Calculated properties

HSE06 predicts that Nd2Ti2O5Se2 (I4/mmm) has a crystal density of 5.72 g/cm3.